Relaxed structures from a DFT study of these cases:
- an O vacancy with added S near the interface of orthorhombic Hf0.5Zr0.5O2(100) on amorphous SiO2
- an O vacancy near the interface of orthorhombic Hf0.5Zr0.5O2(100) on amorphous SiO2

They can include metastable forms and reference structures, such as a clean host or a free molecule. Learned potentials proposed many of the starting structures, and made any amorphous part.

A periodic cell (Hf25O173SSi37Zr25, charge +4), relaxed in r2SCAN:
261
Lattice="11.3069 0 0 0.0483 11.343 0 0 0 25.8547" pbc="T T T"
O 6.715 1.078 0.093
O 2.833 6.029 0.119
O 9.288 1.866 0.22
O 4.92 7.681 0.185
O 7.24 8.839 0.235
O 0.297 6.766 0.277
O 2.426 10.931 0.335
O 4.851 4.103 0.378
Hf 1.069 4.956 0.83
Zr 2.439 1.843 0.875
Zr 9.109 4.102 0.861
Hf 3.542 9.306 0.983
Zr 11.293 8.611 1.106
Zr 4.633 5.858 1.192
Zr 6.83 10.711 1.192
Hf 5.924 2.771 1.292
Hf 10.466 0.613 1.367
Hf 8.225 7.4 1.353
O 4.264 1.584 1.739
O 8.799 10.723 1.705
O 10.917 3.685 1.775
O 6.573 6.196 1.83
O 1.852 8.452 1.858
O 0.945 1.094 2.423
O 7.705 3.326 2.377
O 2.05 3.424 2.4
O 5.355 10.102 2.379
O 8.9 5.606 2.548
O 9.93 7.928 2.507
O 3.281 5.599 2.641
O 4.173 7.942 2.619
O 11.059 10.232 2.639
O 6.516 1.032 2.681
O 0.731 6.118 2.905
O 5.319 3.97 3.006
O 7.503 8.637 2.968
O 3.029 10.73 3.01
O 9.802 1.619 3.067
Zr 4.623 0.52 3.54
Zr 0.297 2.852 3.527
Zr 2.431 7.324 3.534
Zr 7.061 5.107 3.575
Zr 9.276 9.704 3.631
Hf 7.968 1.828 3.931
Hf 3.451 4.072 3.95
Hf 10.323 6.302 3.926
Hf 5.655 8.595 3.897
Hf 1.269 10.891 3.914
O 3.499 1.975 4.439
O 10.363 4.24 4.48
O 5.845 6.53 4.474
O 1.288 8.797 4.499
O 8.098 11.109 4.479
O 0.537 1.289 5.001
O 7.33 3.557 5.034
O 9.595 8.09 5.004
O 5.081 10.342 5
O 2.778 5.812 5.094
O 1.691 3.567 5.197
O 8.475 5.833 5.186
O 3.94 8.09 5.238
O 10.718 10.381 5.213
O 6.171 1.309 5.262
O 9.193 2.019 5.711
O 4.7 4.24 5.709
O 0.192 6.51 5.69
O 6.974 8.819 5.669
O 2.48 11.081 5.721
Zr 2.346 1.816 6.216
Zr 9.178 4.08 6.192
Zr 4.598 6.335 6.196
Zr 0.082 8.616 6.172
Zr 6.875 10.912 6.181
Hf 10.406 0.645 6.505
Hf 8.157 7.427 6.497
Hf 3.669 9.69 6.533
Hf 5.905 2.868 6.586
Hf 1.4 5.132 6.596
O 8.704 10.855 7.104
O 4.167 1.752 7.2
O 10.976 3.98 7.199
O 6.442 6.279 7.181
O 1.923 8.637 7.196
O 0.862 1.103 7.578
O 9.887 7.977 7.595
O 5.422 10.254 7.63
O 7.702 3.432 7.694
O 3.175 5.667 7.666
O 8.86 5.68 7.791
O 4.34 7.953 7.81
O 11.053 10.195 7.757
O 6.574 1.163 7.904
O 2.003 3.378 7.885
O 0.798 6.38 8.298
O 7.552 8.609 8.32
O 9.822 1.712 8.377
O 5.346 3.952 8.416
O 3.11 10.739 8.439
Zr 7.059 5.184 8.812
Zr 2.522 7.486 8.811
Zr 9.198 9.802 8.764
Zr 4.79 0.624 8.927
Zr 0.218 2.819 8.912
Hf 1.208 10.796 8.99
Hf 10.267 6.433 9.083
Hf 5.722 8.761 9.101
Hf 3.49 3.978 9.215
Hf 7.951 1.963 9.25
O 3.477 1.816 9.888
O 10.633 4.476 9.899
O 1.338 8.844 9.898
O 8.238 11.309 9.909
O 6.218 6.725 10.011
O 0.805 1.076 10.158
O 2.646 5.771 10.151
O 9.544 8.149 10.16
O 8.583 5.888 10.33
O 5.191 10.425 10.335
O 10.665 10.405 10.291
O 7.367 3.734 10.443
O 4.103 8.057 10.385
O 6.198 1.564 10.547
O 1.644 3.461 10.562
O 9.413 2.281 10.916
O 4.38 3.923 11.104
Zr 4.556 6.121 11.064
O 0.087 6.708 11.112
O 6.976 9.07 11.072
Zr 11.167 8.73 11.363
Zr 9.159 4.254 11.464
Hf 10.177 0.55 11.615
Zr 2.342 1.698 11.554
Hf 1.274 5.205 11.573
Hf 8.059 7.398 11.611
Zr 6.907 11.314 11.64
O 2.041 10.82 11.869
Hf 5.148 8.884 12.089
Hf 5.945 3.28 12.225
O 6.006 5.418 12.459
O 8.54 0.136 12.572
O 0.342 1.615 12.607
O 11.003 4.216 12.632
O 9.445 8.36 12.706
O 2.577 6.159 12.803
O 3.274 8.933 12.82
S 1.968 9.635 12.779
O 3.668 1.127 12.943
O 8.758 5.881 12.883
O 10.807 10.311 12.94
O 6.203 1.47 13.147
O 2.008 3.377 13.196
O 6.604 7.776 13.172
O 7.955 3.642 13.265
O 5.503 10.52 13.253
Si 0.39 2.991 13.432
Si 4.95 0.652 13.823
O 4.61 3.591 13.757
Si 5.952 6.397 13.784
Si 9.957 9.303 13.935
Si 8.257 4.986 14.19
O 1.876 10.097 14.265
Si 3.177 3.588 14.443
Si 2.991 6.4 14.384
O 4.556 6.787 14.454
O 11.183 8.486 14.643
O 6.921 5.665 14.83
O 11.199 2.847 14.887
O 8.833 9.578 15.035
O 2.731 4.991 15.111
O 2.212 7.569 15.151
Si 1.297 8.859 15.307
O 4.781 0.78 15.426
O 9.303 5.04 15.395
O 2.82 2.407 15.476
O 0.233 0.408 15.98
Si 11.055 1.936 16.214
Si 4.055 1.896 16.414
O 9.479 1.853 16.495
O 9.447 7.475 16.513
O 4.963 3.237 16.586
Si 8.901 9.006 16.598
Si 9.522 5.879 16.804
O 1.242 9.496 16.757
Si 0.163 10.656 17.19
O 0.55 2.769 17.328
O 7.429 3.116 17.343
O 7.452 9.129 17.307
O 10.02 9.941 17.307
O 10.913 5.267 17.355
Si 8.699 2.28 17.849
Si 5.974 3.609 17.807
O 3.595 1.412 17.883
O 8.467 5.567 17.946
Si 11.12 3.9 18.234
O 5.979 5.175 18.219
O 0.424 0.148 18.519
O 8.269 0.933 18.599
O 9.719 3.212 18.71
Si 6.891 8.918 18.849
Si 7.275 5.838 18.984
O 5.537 2.688 19.054
O 5.297 9.011 19.164
O 7.275 7.413 19.256
Si 4.198 1.839 19.364
O 0.753 4.235 19.466
O 1.259 6.88 19.681
O 7.627 10.013 19.765
Si 8.375 0.054 19.948
O 0.566 9.389 19.868
Si 0.168 10.933 20.022
O 4.624 0.501 20.126
O 3.269 2.691 20.395
O 7.495 5.091 20.395
Si 1.193 5.436 20.419
O 9.928 11.057 20.353
Si 1.47 8.249 20.527
O 3.006 8.739 20.497
Si 4.61 8.783 20.635
O 2.668 5.167 20.983
O 0.947 0.42 21.105
O 7.801 0.953 21.127
O 5.106 4.374 21.154
O 5.151 7.426 21.335
Si 3.596 3.94 21.415
Si 4.653 0.148 21.713
Si 6.6 4.639 21.668
O 0.168 5.529 21.669
O 5.061 9.926 21.7
O 0.886 8.027 22.03
O 7.213 3.283 22.271
O 3.222 0.378 22.367
Si 7.169 1.685 22.378
Si 1.66 0.647 22.518
O 5.675 1.089 22.544
O 6.497 5.777 22.821
Si 0.374 6.68 22.784
Si 5.455 7.014 22.867
O 3.421 3.68 23.015
O 1.4 2.137 23.105
O 10.324 6.789 23.644
O 1.177 10.925 23.634
O 8.067 1.37 23.706
O 4.083 6.687 23.657
O 6.172 8.22 23.712
O 1.562 6.304 23.808
Si 2.525 2.845 24.062
Si 2.794 6.972 24.613
O 3.317 1.731 24.922
O 2.622 8.498 25.143
Si 7.918 1.896 25.195
Si 10.149 6.448 25.217
Si 5.874 8.691 25.199
Si 1.121 11.116 25.21
O 1.875 3.584 25.421
O 10.66 4.786 25.446
O 7.432 3.401 25.583
O 5.203 10.119 25.593
O 0.589 1.244 25.752
O 8.617 5.897 25.791
O 9.657 7.999 25.821
O 11.163 10.296 25.851

A periodic cell (Hf25O173SSi37Zr25, charge +5, net moment 1 μB), relaxed in r2SCAN:
261
Lattice="11.3069 0 0 0.0483 11.343 0 0 0 25.8547" pbc="T T T"
O 6.712 1.076 0.095
O 2.824 6.028 0.118
O 9.282 1.863 0.22
O 4.91 7.683 0.18
O 7.231 8.836 0.236
O 0.283 6.759 0.28
O 2.42 10.927 0.336
O 4.842 4.092 0.38
Hf 1.061 4.948 0.809
Zr 2.442 1.838 0.863
Zr 9.105 4.097 0.852
Hf 3.531 9.295 0.967
Zr 11.287 8.61 1.095
Zr 4.628 5.854 1.175
Zr 6.821 10.707 1.187
Hf 5.925 2.765 1.29
Hf 8.22 7.399 1.348
Hf 10.463 0.611 1.359
O 4.261 1.581 1.747
O 8.793 10.718 1.709
O 10.913 3.687 1.776
O 6.566 6.193 1.829
O 1.843 8.452 1.863
O 0.939 1.093 2.423
O 7.704 3.327 2.378
O 2.051 3.419 2.404
O 5.36 10.105 2.391
O 9.927 7.928 2.504
O 3.291 5.6 2.638
O 8.896 5.605 2.551
O 4.169 7.949 2.622
O 11.059 10.228 2.636
O 6.516 1.033 2.687
O 0.731 6.118 2.912
O 5.319 3.96 3.012
O 7.501 8.629 2.977
O 3.027 10.736 3.02
O 9.798 1.617 3.068
Zr 4.621 0.518 3.537
Zr 0.294 2.85 3.516
Zr 2.427 7.318 3.525
Zr 7.053 5.107 3.567
Zr 9.269 9.704 3.62
Hf 7.967 1.83 3.926
Hf 3.449 4.069 3.939
Hf 10.318 6.303 3.917
Hf 5.65 8.591 3.897
Hf 1.266 10.89 3.907
O 3.505 1.971 4.467
O 10.368 4.241 4.492
O 5.844 6.529 4.48
O 1.301 8.801 4.513
O 8.096 11.113 4.49
O 0.537 1.285 5.003
O 7.329 3.558 5.038
O 9.598 8.09 5.004
O 5.078 10.339 5.012
O 2.773 5.804 5.084
O 1.684 3.56 5.2
O 8.472 5.835 5.19
O 10.71 10.38 5.205
O 6.151 1.314 5.28
O 3.944 8.082 5.257
O 9.187 2.021 5.715
O 4.708 4.243 5.702
O 0.187 6.515 5.697
O 6.977 8.823 5.681
O 2.488 11.084 5.736
Zr 2.335 1.811 6.209
Zr 9.176 4.082 6.185
Zr 4.598 6.319 6.195
Zr 0.083 8.619 6.159
Zr 6.872 10.909 6.174
Hf 10.397 0.638 6.491
Hf 8.159 7.428 6.489
Hf 3.67 9.681 6.535
Hf 5.914 2.884 6.583
Hf 1.387 5.128 6.578
O 8.688 10.851 7.125
O 10.953 3.988 7.232
O 6.449 6.303 7.188
O 1.919 8.657 7.224
O 4.144 1.863 7.298
O 0.843 1.096 7.575
O 3.154 5.637 7.641
O 9.886 7.982 7.601
O 7.692 3.442 7.706
O 5.428 10.239 7.651
O 11.042 10.188 7.742
O 8.869 5.683 7.801
O 4.327 7.934 7.842
O 6.566 1.166 7.915
O 1.956 3.354 7.878
O 0.805 6.382 8.307
O 9.811 1.707 8.366
O 5.345 4.051 8.408
O 7.552 8.582 8.36
O 3.125 10.772 8.439
Zr 7.071 5.213 8.818
Zr 2.514 7.468 8.814
Zr 9.204 9.795 8.765
Zr 4.801 0.608 8.934
Zr 0.186 2.802 8.913
Hf 1.212 10.775 8.959
Hf 3.489 3.855 9.132
Hf 10.272 6.456 9.078
Hf 5.719 8.729 9.111
Hf 7.953 1.977 9.244
O 3.52 1.82 9.944
O 1.363 8.849 9.902
O 10.714 4.528 9.96
O 6.133 6.665 10.037
O 8.289 11.334 9.951
O 0.826 1.046 10.147
O 2.732 5.705 10.115
O 9.566 8.152 10.176
O 8.587 5.91 10.334
O 10.681 10.398 10.274
O 4.093 8.057 10.447
O 5.196 10.415 10.365
O 6.221 1.573 10.547
O 1.672 3.425 10.546
O 7.402 3.742 10.452
O 9.478 2.321 10.874
O 4.517 4.034 10.979
O 0.148 6.734 11.111
O 6.998 9.08 11.08
Zr 4.478 6.123 11.192
Zr 11.192 8.747 11.368
Zr 9.179 4.276 11.462
Hf 1.253 5.162 11.511
Zr 6.897 0.001 11.648
Hf 10.168 0.553 11.582
Zr 2.316 1.647 11.571
Hf 8.081 7.422 11.626
O 2.041 10.79 11.893
Hf 5.156 8.957 12.093
Hf 5.991 3.308 12.22
O 5.957 5.451 12.537
O 8.554 0.214 12.602
O 0.324 1.617 12.587
O 11.018 4.23 12.648
O 2.661 6.129 12.739
O 9.454 8.371 12.712
S 1.981 9.617 12.82
O 3.666 1.103 12.941
O 8.758 5.895 12.891
O 3.305 8.939 12.878
O 10.803 10.321 12.926
O 6.205 1.5 13.135
O 2.005 3.351 13.174
O 6.58 7.794 13.166
O 7.94 3.67 13.261
O 5.539 10.552 13.251
Si 0.386 2.981 13.434
O 4.583 3.568 13.685
Si 4.962 0.68 13.825
Si 5.98 6.431 13.858
Si 9.959 9.322 13.942
Si 8.277 4.999 14.207
O 1.874 10.092 14.293
Si 3.171 3.567 14.418
Si 2.995 6.389 14.356
O 4.553 6.804 14.463
O 11.175 8.498 14.647
O 11.209 2.82 14.887
O 6.961 5.699 14.877
O 8.826 9.584 15.034
O 2.726 4.979 15.067
O 2.179 7.542 15.099
Si 1.287 8.842 15.322
O 4.803 0.799 15.423
O 9.332 5.026 15.397
O 2.827 2.398 15.461
O 0.238 0.385 15.987
Si 11.057 1.913 16.222
Si 4.063 1.908 16.415
O 9.478 1.839 16.486
O 9.448 7.467 16.494
O 4.96 3.259 16.567
Si 8.898 8.998 16.599
Si 9.538 5.876 16.812
O 1.244 9.466 16.775
Si 0.166 10.637 17.203
O 0.551 2.756 17.327
O 7.429 3.122 17.313
O 7.448 9.116 17.302
O 10.021 9.925 17.308
O 10.928 5.262 17.357
Si 8.691 2.278 17.833
Si 5.979 3.623 17.792
O 3.602 1.42 17.876
O 8.48 5.57 17.951
Si 11.122 3.888 18.234
O 5.991 5.187 18.204
O 0.429 0.132 18.525
O 8.248 0.936 18.583
O 9.713 3.208 18.693
Si 6.886 8.915 18.849
O 5.54 2.7 19.035
Si 7.283 5.841 18.987
O 5.289 9.001 19.153
O 7.283 7.416 19.263
Si 4.207 1.847 19.36
O 0.75 4.219 19.47
O 1.241 6.87 19.677
O 7.612 10.022 19.756
Si 8.358 0.064 19.937
O 0.532 9.376 19.883
Si 0.152 10.925 20.028
O 4.641 0.512 20.12
O 9.912 11.07 20.342
O 3.271 2.695 20.386
O 7.494 5.086 20.394
Si 1.182 5.427 20.419
Si 1.457 8.24 20.522
O 2.99 8.74 20.471
Si 4.593 8.779 20.62
O 2.657 5.166 20.989
O 0.932 0.413 21.108
O 7.789 0.971 21.113
O 5.101 4.382 21.143
O 5.129 7.423 21.327
Si 3.594 3.942 21.408
Si 4.652 0.147 21.705
Si 6.593 4.641 21.666
O 0.154 5.519 21.667
O 5.042 9.921 21.686
O 0.898 8.011 22.035
O 7.193 3.285 22.282
O 3.219 0.387 22.351
Si 7.16 1.686 22.375
Si 1.656 0.644 22.512
O 5.675 1.074 22.551
O 6.487 5.782 22.816
Si 0.366 6.669 22.781
Si 5.442 7.016 22.858
O 3.425 3.674 23.009
O 1.396 2.132 23.105
O 10.315 6.788 23.64
O 1.182 10.92 23.632
O 8.064 1.369 23.701
O 4.071 6.689 23.655
O 6.158 8.224 23.704
O 1.545 6.285 23.816
Si 2.527 2.841 24.052
Si 2.779 6.965 24.605
O 3.318 1.728 24.92
O 2.602 8.489 25.145
Si 7.914 1.892 25.188
Si 10.139 6.446 25.21
Si 5.867 8.691 25.192
Si 1.117 11.114 25.204
O 1.875 3.578 25.414
O 10.65 4.78 25.437
O 7.426 3.396 25.584
O 5.195 10.117 25.597
O 0.587 1.242 25.752
O 8.61 5.895 25.793
O 9.648 7.998 25.817
O 11.155 10.3 25.847

A periodic cell (Hf25O173SSi37Zr25, charge +6), relaxed in HSE06:
261
Lattice="11.3069 0 0 0.0483 11.343 0 0 0 25.8547" pbc="T T T"
O 11.186 10.291 0.014
O 6.746 1.085 0.112
O 2.848 6.021 0.136
O 9.306 1.885 0.237
O 4.937 7.68 0.188
O 7.251 8.846 0.247
O 0.294 6.757 0.307
O 2.445 10.929 0.336
O 4.881 4.118 0.404
Hf 1.079 4.94 0.796
Zr 2.461 1.832 0.854
Zr 9.126 4.109 0.867
Hf 3.546 9.28 0.943
Zr 11.303 8.604 1.108
Zr 4.65 5.865 1.183
Zr 6.836 10.715 1.187
Hf 5.953 2.779 1.304
Hf 10.48 0.609 1.361
Hf 8.237 7.407 1.361
O 8.8 10.733 1.731
O 4.273 1.612 1.761
O 10.924 3.737 1.812
O 6.573 6.216 1.866
O 1.856 8.481 1.887
O 0.947 1.112 2.43
O 2.064 3.433 2.405
O 7.724 3.353 2.4
O 5.395 10.136 2.412
O 9.941 7.945 2.518
O 8.905 5.623 2.574
O 4.185 7.98 2.632
O 11.07 10.234 2.642
O 6.534 1.055 2.693
O 3.328 5.628 2.663
O 5.347 3.979 3.032
O 0.761 6.165 2.953
O 7.524 8.646 2.995
O 3.05 10.779 3.042
O 9.825 1.64 3.074
Zr 4.637 0.538 3.527
Zr 0.312 2.859 3.51
Zr 2.446 7.336 3.522
Zr 7.067 5.123 3.57
Zr 9.282 9.717 3.613
Hf 7.99 1.843 3.927
Hf 3.469 4.08 3.939
Hf 10.337 6.316 3.927
Hf 5.667 8.614 3.902
Hf 1.282 10.904 3.905
O 3.54 1.99 4.486
O 10.41 4.262 4.528
O 5.884 6.558 4.522
O 8.133 11.13 4.509
O 1.346 8.817 4.556
O 0.561 1.301 5.008
O 9.624 8.107 5.015
O 5.099 10.367 5.024
O 7.365 3.58 5.054
O 2.798 5.828 5.107
O 1.709 3.571 5.202
O 8.49 5.848 5.196
O 10.726 10.393 5.194
O 6.195 1.333 5.284
O 3.971 8.099 5.277
O 9.211 2.049 5.732
O 4.739 4.282 5.704
O 0.204 6.541 5.731
O 7.004 8.855 5.701
O 2.498 11.107 5.74
Zr 0.093 8.639 6.147
Zr 2.353 1.818 6.196
Zr 9.194 4.096 6.177
Zr 4.621 6.337 6.187
Zr 6.895 10.928 6.162
Hf 10.415 0.648 6.483
Hf 8.171 7.434 6.482
Hf 3.691 9.71 6.534
Hf 5.942 2.906 6.57
Hf 1.413 5.14 6.57
O 6.445 6.357 7.247
O 8.686 10.887 7.157
O 4.169 1.888 7.268
O 10.972 4.008 7.269
O 1.902 8.759 7.319
O 0.853 1.12 7.583
O 9.893 7.999 7.608
O 7.719 3.467 7.73
O 3.174 5.666 7.671
O 11.031 10.205 7.699
O 5.462 10.265 7.652
O 8.873 5.695 7.77
O 6.586 1.202 7.923
O 1.994 3.372 7.866
O 4.314 7.972 7.859
O 0.841 6.386 8.334
O 9.856 1.72 8.404
O 5.368 4.071 8.385
O 7.565 8.597 8.418
O 3.166 10.85 8.399
Zr 9.236 9.801 8.742
Zr 7.08 5.214 8.813
Zr 2.526 7.462 8.832
Zr 4.812 0.688 8.887
Zr 0.226 2.808 8.868
Hf 1.26 10.686 8.891
Hf 10.278 6.436 9.045
Hf 3.517 3.928 9.119
Hf 5.723 8.773 9.096
Hf 7.975 1.991 9.264
O 8.324 0 10.006
O 3.614 1.926 9.963
O 10.733 4.526 9.97
O 1.393 8.843 9.961
O 0.984 0.902 10.184
O 2.799 5.742 10.188
O 6.191 6.66 10.161
O 9.548 8.131 10.165
O 10.71 10.351 10.225
O 8.601 5.908 10.263
O 5.106 10.504 10.301
O 4.095 8.035 10.445
O 1.696 3.423 10.526
O 7.423 3.759 10.466
O 6.294 1.557 10.567
O 9.476 2.333 10.909
O 4.634 4.187 10.919
O 6.839 9.175 11.11
O 0.164 6.724 11.153
Zr 4.504 6.143 11.331
Zr 9.188 4.303 11.438
Zr 11.149 8.714 11.369
Hf 10.166 0.522 11.513
Zr 2.348 1.663 11.527
Hf 1.251 5.134 11.529
Hf 7.95 7.465 11.461
Zr 6.972 0.009 11.685
Hf 4.818 9.3 11.958
O 2.725 10.39 12.018
Hf 6.014 3.322 12.272
O 0.344 1.562 12.517
O 8.614 0.199 12.637
O 11.01 4.187 12.636
O 9.236 8.524 12.627
O 5.759 5.348 12.76
O 2.7 5.944 12.816
O 8.698 6.015 12.755
O 5.893 7.685 12.81
O 10.864 10.278 12.849
O 3.705 1.131 12.885
S 2.124 9.303 12.862
O 3.313 8.386 13.048
O 6.275 1.521 13.154
O 1.972 3.254 13.168
O 5.537 10.62 13.235
O 7.878 3.836 13.273
Si 0.35 2.904 13.404
O 4.527 3.417 13.688
Si 4.984 0.758 13.82
Si 5.787 6.485 13.941
Si 9.893 9.356 13.864
Si 8.256 5.214 14.138
O 1.938 9.816 14.288
Si 3.121 3.424 14.431
Si 2.905 6.223 14.471
O 11.088 8.411 14.47
O 11.112 2.72 14.829
O 7.058 6.112 14.805
O 4.441 6.634 14.754
O 8.848 9.64 15.032
O 2.629 4.793 15.12
O 1.944 7.291 15.16
O 9.323 5.176 15.306
Si 1.144 8.657 15.298
O 4.834 0.793 15.415
O 2.785 2.244 15.459
O 0.226 0.358 15.985
Si 10.996 1.872 16.209
Si 4.043 1.847 16.427
O 9.426 1.768 16.494
O 4.878 3.24 16.549
O 9.484 7.546 16.518
Si 8.881 9.056 16.604
O 1.09 9.344 16.711
Si 9.517 5.944 16.777
O 7.369 3.123 17.233
Si 0.149 10.605 17.19
O 0.473 2.765 17.283
O 10.879 5.275 17.315
O 7.418 9.139 17.277
O 9.963 10.002 17.339
Si 5.928 3.624 17.745
Si 8.615 2.282 17.802
O 3.622 1.351 17.89
O 8.413 5.606 17.856
O 5.945 5.192 18.135
Si 11.052 3.901 18.194
O 0.548 0.041 18.506
O 8.126 0.995 18.609
O 9.634 3.237 18.632
Si 6.867 8.932 18.833
Si 7.232 5.85 18.921
O 5.515 2.721 19.004
O 7.231 7.418 19.213
O 5.28 9.04 19.166
Si 4.218 1.832 19.36
O 0.661 4.228 19.444
O 1.204 6.858 19.683
O 7.641 10.012 19.731
Si 8.345 0.077 19.918
O 0.471 9.341 19.95
Si 0.171 10.909 20.011
O 4.696 0.533 20.148
O 9.931 11.152 20.219
O 7.444 5.082 20.32
O 3.26 2.672 20.363
Si 1.139 5.408 20.405
O 2.969 8.731 20.437
Si 1.443 8.218 20.534
Si 4.567 8.793 20.62
O 2.62 5.126 20.94
O 0.927 0.385 21.116
O 5.069 4.375 21.138
O 7.814 0.901 21.167
O 5.106 7.442 21.332
Si 3.566 3.922 21.382
Si 6.575 4.634 21.613
Si 4.659 0.159 21.726
O 0.152 5.496 21.687
O 4.991 9.924 21.705
O 0.945 7.97 22.061
O 7.188 3.275 22.209
O 3.221 0.435 22.347
Si 7.171 1.682 22.376
Si 1.652 0.633 22.513
O 5.695 1.058 22.584
O 6.491 5.78 22.764
Si 0.387 6.641 22.798
Si 5.45 7.013 22.846
O 3.382 3.658 22.982
O 1.366 2.107 23.126
O 1.209 10.902 23.642
O 8.08 1.422 23.712
O 4.093 6.679 23.667
O 10.341 6.783 23.663
O 6.176 8.206 23.712
O 1.559 6.255 23.846
Si 2.509 2.826 24.041
Si 2.801 6.943 24.611
O 3.316 1.735 24.922
Si 7.938 1.913 25.202
Si 10.157 6.448 25.228
O 2.622 8.466 25.157
Si 5.894 8.684 25.194
Si 1.138 11.108 25.209
O 1.876 3.564 25.417
O 10.658 4.782 25.455
O 7.45 3.409 25.62
O 5.221 10.108 25.612
O 0.606 1.23 25.766
O 8.633 5.9 25.824
O 9.669 7.998 25.838
